Calculated properties

transition-state theory on r²SCAN+rVV10 (no better than guessing on published processes) gives the initial uptake of tricarbonyl(trimethylenemethane)ruthenium after the inhibitor aniline (100 Pa; a full layer wherever it stays) on (100) face of Cu₂O with 5.6 bridging OH groups per square nanometer, as a model of natively oxidized copper, against amorphous SiO₂ with 4.1 OH groups per square nanometer (at 10 Pa precursor) (remark: this method missed its lab check on sticking probabilities; first steps on ideal surfaces, not a film's selectivity; one patch of a glass that a learned potential made; the reference surface relaxed to a lower form; the slab has a lower form; this approach missed its lab check on selectivity; uptake on oxidised Cu may be too low) a log10 of the uptake rate on oxidised Cu over that on SiO2 (150 °C) of -38.9.